amorphous SiO2 with 4.1 OH per nm², B atom (bonded to 3 H, and to O of the surface) of intact adsorbed BH3, coverage 0.69 per nm² | HSE06 ΔSCF on r2SCAN+rVV10 geometries (remark: not checked against measurements; one small patch, and a learned potential made the glass; the surface is metastable, as it has a lower form; at best metastable, as a reacted form is lower) | B 1s core-level shift with respect to B bound to 3 H atoms in gaseous BH3: -3.22 eV
4H-SiC, B–F complex (B_Si–F_C), 4H polytype, charge 0, on the C site with 4 Si at 1.89 Å and the Si site with 4 C at 1.89 to 1.90 Å, atom: B with 3 C at 1.64 to 1.66 Å, part of the defect | HSE06 ΔSCF on r2SCAN geometries (remark: such values missed their lab check, which had only other elements) | B 1s core-level binding energy shift relative to substitutional B on the Si site in charge state -1: 1.10 eV
c-BN, B-site Mg, charge -1, atom: B with 4 N at 1.50 to 1.59 Å, 2.6 Å from the defect | PBEsol ΔSCF on r2SCAN geometries (remark: such values missed their lab check, which had only other elements) | B 1s core-level shift relative to the perfect crystal: -0.73 eV
bare Si(100), with buckled dimers (p(2×2)), B atom (in BF2; bonded to 2 F, and to Si of the surface) of reacted BF3 (split into BF2 (on Si) and F (on Si)), coverage 0.85 per nm² | HSE06 ΔSCF on r2SCAN+rVV10 geometries (remark: not checked against measurements; other products may be lower; less sure, as electrons probably drifted into a level that the hole pulls down) | B 1s core-level shift with respect to B bound to 3 F atoms in gaseous BF3: -5.43 eV
beta-Si3N4 (0001) (clean surface), B atom (in BCl2; bonded to 2 Cl, and to N of the surface) of reacted BCl3 (split into BCl2 (on N and Si) and Cl (on Si)), surface concentration Γ = 0.67 nm⁻² | r2SCAN ΔSCF on r2SCAN+rVV10 geometries (remark: not checked against measurements; the surface is metastable, as it has a lower form; other products may be lower; less sure, as electrons probably drifted into a level that the hole pulls down) | B 1s core-level shift with respect to B bound to 3 Cl atoms in gaseous BCl3: -1.28 eV | screening contribution to the B 1s binding energy shift with respect to B bound to 3 Cl atoms in gaseous BCl3: -1.64 eV
wurtzite AlN (P63mc, #186), B–O complex (B_Al–O_N), charge -1, atom: B with 3 N at 1.66 to 1.69 Å and 2 Al at 2.19 to 2.20 Å, part of the defect | PBEsol ΔSCF on r2SCAN geometries (remark: such values missed their lab check, which had only other elements) | B 1s core-level binding energy shift relative to substitutional B on the Al site in charge state 0: -2.92 eV